Computed values

Formula	Symmetry	Method	Result
BiPd$_6$Li	P4/mmm, tetragonal	r²SCAN	electrons per atom (filled shells, Pd 4d) 9.4; band centre from the Fermi level (filled shells, Pd 4d) -2.46 eV; electrons per atom (filled shells, Bi 6s) 1.7; band centre from the Fermi level (filled shells, Bi 6s) -11.10 eV; electrons per atom (filled shells, Bi 6p) 2.9; band centre from the Fermi level (filled shells, Bi 6p) -4.72 eV
Fr$_3$CeP$_2$O$_8$	P$\bar{3}$m1, trigonal	r2SCAN+U	electrons per atom (filled shells, O 2p) 5.0; band centre from the valence band top (filled shells, O 2p) -4.42 eV
C$_7$H$_7$BrO$_2$	P2$_1$, monoclinic	r2SCAN+rVV10	electrons per atom (filled shells, Br 4p) 5.1; band centre from the valence band top (filled shells, Br 4p) -1.42 eV
Pt$_4$Ca$_2$LiGe$_3$	P$\bar{4}$m2, tetragonal	r²SCAN	electrons per atom (filled shells, Pt 5d) 9.1; band centre from the Fermi level (filled shells, Pt 5d) -3.80 eV; electrons per atom (filled shells, Ge 4s) 1.5; band centre from the Fermi level (filled shells, Ge 4s) -9.33 eV; electrons per atom (filled shells, Ge 4p) 3.2; band centre from the Fermi level (filled shells, Ge 4p) -3.88 eV
Y2GeP	Cmcm	r²SCAN	electrons per atom (filled shells, Y 4d) 2.1; electrons per atom (filled shells, Ge 4s) 1.3; band centre from the Fermi level (filled shells, Ge 4s) -8.70 eV; electrons per atom (filled shells, Ge 4p) 2.9; band centre from the Fermi level (filled shells, Ge 4p) -2.69 eV; electrons per atom (filled shells, P 3p) 4.0
Hf$_2$PS	R3m, rhombohedral	r²SCAN	electrons per atom (filled shells, Hf 5d) 3.2; band centre from the Fermi level (filled shells, Hf 5d) -3.95 eV; electrons per atom (filled shells, P 3p) 3.7; band centre from the Fermi level (filled shells, P 3p) -4.83 eV; electrons per atom (filled shells, S 3p) 4.5; band centre from the Fermi level (filled shells, S 3p) -5.96 eV
KNa3Th2Te6	C2/m	r2SCAN+rVV10	electrons per atom (filled shells, K 3p) 6.0; band centre from the valence band top (filled shells, K 3p) -12.99 eV; electrons per atom (filled shells, Th 6d) 2.4; electrons per atom (filled shells, Th 5f) 0.6; band centre from the valence band top (filled shells, Th 5f) -0.96 eV; electrons per atom (filled shells, Te 5s) 1.7
Pb$_3$SI$_3$Br	P2$_1$/m, monoclinic	r2SCAN+rVV10	electrons per atom (filled shells, Pb 6s) 2.0; band centre from the valence band top (filled shells, Pb 6s) -6.96 eV; electrons per atom (filled shells, Pb 6p) 1.5; electrons per atom (filled shells, S 3p) 4.6; band centre from the valence band top (filled shells, S 3p) -1.76 eV; electrons per atom (filled shells, I 5p) 5.3